SrLaBi2S6 (space group P21/c) was studied in r2SCAN shifted to the HSE06 gap + SOC, where its calculated absorption threshold measured from the band-gap energy equals 0.53 eV, its direct absorption onset at α = 10 μm⁻¹ equals 2.22 eV, its optical absorption coefficient for vertical transitions at a wavelength of 589 nm equals 8.9 per μm and its theoretical maximum power conversion efficiency of a 0.5 μm thick solar cell from direct absorption equals 17.3 %.

Within r2SCAN shifted to the HSE06 gap, Mg4N2S (space group Cmcm) is found to have a calculated absorption threshold measured from the band-gap energy of 0.19 eV, a direct absorption onset at α = 10 μm⁻¹ of 3.31 eV, an optical absorption coefficient for vertical transitions at a wavelength of 589 nm of 0.00 per μm and a theoretical maximum power conversion efficiency of a 0.5 μm thick solar cell from direct absorption of 8.8 %.

the thallium platinum sulfide TlPt2S3 (space group R-3m) was studied in r2SCAN+rVV10 shifted to the HSE06 gap, where its calculated absorption threshold measured from the band-gap energy equals 0.08 eV, its direct absorption onset at α = 10 μm⁻¹ equals 1.99 eV, its optical absorption coefficient for vertical transitions at a wavelength of 589 nm equals 32 per μm and its theoretical maximum power conversion efficiency of a 0.5 μm thick solar cell from direct absorption equals 29.0 %.

Ac2CuOsO8 (space group P-1) was studied in r2SCAN shifted to the HSE06 gap, where its calculated absorption threshold measured from the band-gap energy equals 0.06 eV, its direct absorption onset at α = 10 μm⁻¹ equals 1.04 eV and its theoretical maximum power conversion efficiency of a 0.5 μm thick solar cell from direct absorption equals 29.2 %.

Within r2SCAN shifted to the HSE06 gap, Na3Y3TeS8 (space group R-3m) is found to have a calculated absorption threshold measured from the band-gap energy of 0.20 eV, a direct absorption onset at α = 10 μm⁻¹ of 2.73 eV, an optical absorption coefficient for vertical transitions at a wavelength of 589 nm of 0.00 per μm and a theoretical maximum power conversion efficiency of a 0.5 μm thick solar cell from direct absorption of 8.8 %.

Zn2NiSbO6 (space group P21/m) was studied in r2SCAN+U shifted to the HSE06 gap, where its calculated absorption threshold measured from the band-gap energy equals 0.22 eV, its direct absorption onset at α = 10 μm⁻¹ equals 1.95 eV, its optical absorption coefficient for vertical transitions at a wavelength of 589 nm equals 20 per μm and its theoretical maximum power conversion efficiency of a 0.5 μm thick solar cell from direct absorption equals 25.1 %.

Within r2SCAN+rVV10 shifted to the HSE06 gap, intermetallic Na2CaMgBi2 (space group Pmc21) is found to have a calculated absorption threshold measured from the band-gap energy of 0.30 eV, a direct absorption onset at α = 10 μm⁻¹ of 1.91 eV, an optical absorption coefficient for vertical transitions at a wavelength of 589 nm of 19 per μm and a theoretical maximum power conversion efficiency of a 0.5 μm thick solar cell from direct absorption of 15.0 %.

CaMo3(BO3)4 (space group C2) was studied in r2SCAN+U shifted to the HSE06 gap, where its calculated absorption threshold measured from the band-gap energy equals 0.17 eV, its direct absorption onset at α = 10 μm⁻¹ equals 4.43 eV, its optical absorption coefficient for vertical transitions at a wavelength of 589 nm equals 0.76 per μm and its theoretical maximum power conversion efficiency of a 0.5 μm thick solar cell from direct absorption equals 16.3 %.

the rubidium gold selenide RbAu3Se2 (space group P-3m1) was studied in r2SCAN+rVV10 shifted to the HSE06 gap, where its calculated absorption threshold measured from the band-gap energy equals 0.60 eV, its direct absorption onset at α = 10 μm⁻¹ equals 2.72 eV, its optical absorption coefficient for vertical transitions at a wavelength of 589 nm equals 0.00 per μm and its theoretical maximum power conversion efficiency of a 0.5 μm thick solar cell from direct absorption equals 8.3 %.

PuBr2Cl5 (space group C2/m) was studied in r2SCAN+rVV10 shifted to the HSE06 gap, where its calculated absorption threshold measured from the band-gap energy equals 0.11 eV, its direct absorption onset at α = 10 μm⁻¹ equals 2.22 eV, its optical absorption coefficient for vertical transitions at a wavelength of 589 nm equals 3.8 per μm and its theoretical maximum power conversion efficiency of a 0.5 μm thick solar cell from direct absorption equals 28.0 %.

glaserite-type Rb3NaRu2O8 was studied in r2SCAN shifted to the HSE06 gap, where its calculated absorption threshold measured from the band-gap energy equals 0.05 eV, its direct absorption onset at α = 10 μm⁻¹ equals 2.82 eV, its optical absorption coefficient for vertical transitions at a wavelength of 589 nm equals 0.00 per μm and its theoretical maximum power conversion efficiency of a 0.5 μm thick solar cell from direct absorption equals 7.7 %.

Within r2SCAN shifted to the HSE06 gap, the strontium gallium phosphide SrGa2P2 (space group P2/m) is found to have a calculated absorption threshold measured from the band-gap energy of 0.78 eV, a direct absorption onset at α = 10 μm⁻¹ of 2.54 eV, an optical absorption coefficient for vertical transitions at a wavelength of 589 nm of 2.9 per μm and a theoretical maximum power conversion efficiency of a 0.5 μm thick solar cell from direct absorption of 15.4 %.

Within r2SCAN+U shifted to the HSE06 gap, the silver chromium oxide AgCr3O8 (space group C2/m) is found to have a calculated absorption threshold measured from the band-gap energy of 0.04 eV, a direct absorption onset at α = 10 μm⁻¹ of 2.63 eV, an optical absorption coefficient for vertical transitions at a wavelength of 589 nm of 0.00 per μm and a theoretical maximum power conversion efficiency of a 0.5 μm thick solar cell from direct absorption of 13.7 %.

Within r2SCAN shifted to the HSE06 gap, the potassium silver zinc fluoride K3Ag2ZnF9 (space group C2/m) is found to have a calculated absorption threshold measured from the band-gap energy of 0.03 eV, a direct absorption onset at α = 10 μm⁻¹ of 0.45 eV and a theoretical maximum power conversion efficiency of a 0.5 μm thick solar cell from direct absorption of 1.0 %.

C14H20CoSi2 (space group P21) was studied in r2SCAN+rVV10 shifted to the HSE06 gap, where its calculated absorption threshold measured from the band-gap energy equals 1.95 eV, its direct absorption onset at α = 10 μm⁻¹ equals 4.80 eV, its optical absorption coefficient for vertical transitions at a wavelength of 589 nm equals 0.00 per μm and its theoretical maximum power conversion efficiency of a 0.5 μm thick solar cell from direct absorption equals 1.9 %.

Within r2SCAN shifted to the HSE06 gap, Sb2P5O16 (space group Pc) is found to have a calculated absorption threshold measured from the band-gap energy of 0.77 eV, a direct absorption onset at α = 10 μm⁻¹ of 2.27 eV, an optical absorption coefficient for vertical transitions at a wavelength of 589 nm of 0.00 per μm and a theoretical maximum power conversion efficiency of a 0.5 μm thick solar cell from direct absorption of 6.4 %.

the cesium lanthanum uranium selenide Cs4La3USe8 (space group R-3m) was studied in r2SCAN+rVV10 shifted to the HSE06 gap, where its calculated absorption threshold measured from the band-gap energy equals 0.09 eV, its direct absorption onset at α = 10 μm⁻¹ equals 3.77 eV, its optical absorption coefficient for vertical transitions at a wavelength of 589 nm equals 5.2 per μm and its theoretical maximum power conversion efficiency of a 0.5 μm thick solar cell from direct absorption equals 29.2 %.

Th2N2Po (space group I4/mmm) was studied in r2SCAN shifted to the HSE06 gap + SOC, where its calculated absorption threshold measured from the band-gap energy equals 0.23 eV, its direct absorption onset at α = 10 μm⁻¹ equals 2.35 eV, its optical absorption coefficient for vertical transitions at a wavelength of 589 nm equals 7.0 per μm and its theoretical maximum power conversion efficiency of a 0.5 μm thick solar cell from direct absorption equals 26.3 %.

Tl3PaPu3Se8 (space group R-3m) was studied in r2SCAN+rVV10 shifted to the HSE06 gap, where its calculated absorption threshold measured from the band-gap energy equals 0.00 eV, its direct absorption onset at α = 10 μm⁻¹ equals 2.04 eV, its optical absorption coefficient for vertical transitions at a wavelength of 589 nm equals 15 per μm and its theoretical maximum power conversion efficiency of a 0.5 μm thick solar cell from direct absorption equals 17.4 %.

CeInTe2 (space group R-3m) was studied in r2SCAN+rVV10 shifted to the HSE06 gap, where its calculated absorption threshold measured from the band-gap energy equals 0.31 eV, its direct absorption onset at α = 10 μm⁻¹ equals 2.11 eV, its optical absorption coefficient for vertical transitions at a wavelength of 589 nm equals 10 per μm and its theoretical maximum power conversion efficiency of a 0.5 μm thick solar cell from direct absorption equals 15.1 %.

Within r2SCAN+rVV10 shifted to the HSE06 gap, ThOI (space group R-3m) is found to have a calculated absorption threshold measured from the band-gap energy of 0.29 eV, a direct absorption onset at α = 10 μm⁻¹ of 1.31 eV and a theoretical maximum power conversion efficiency of a 0.5 μm thick solar cell from direct absorption of 23.0 %.

Within r2SCAN shifted to the HSE06 gap + SOC, the sodium uranium selenide Na2USe4 (space group Cmmm) is found to have a calculated absorption threshold measured from the band-gap energy of 0.41 eV, a direct absorption onset at α = 10 μm⁻¹ of 2.02 eV, an optical absorption coefficient for vertical transitions at a wavelength of 589 nm of 15 per μm and a theoretical maximum power conversion efficiency of a 0.5 μm thick solar cell from direct absorption of 19.9 %.

the radium hafnium sulfide Ra2HfS4 (space group I4/mmm) was studied in r2SCAN+rVV10 shifted to the HSE06 gap, where its calculated absorption threshold measured from the band-gap energy equals 0.14 eV, its direct absorption onset at α = 10 μm⁻¹ equals 2.95 eV, its optical absorption coefficient for vertical transitions at a wavelength of 589 nm equals 1.7 per μm and its theoretical maximum power conversion efficiency of a 0.5 μm thick solar cell from direct absorption equals 18.5 %.

Fe2InBr6Cl2 (space group P1) was studied in r2SCAN+U+rVV10 shifted to the HSE06 gap, where its calculated absorption threshold measured from the band-gap energy equals 0.18 eV, its direct absorption onset at α = 10 μm⁻¹ equals 2.88 eV, its optical absorption coefficient for vertical transitions at a wavelength of 589 nm equals 0.20 per μm and its theoretical maximum power conversion efficiency of a 0.5 μm thick solar cell from direct absorption equals 16.8 %.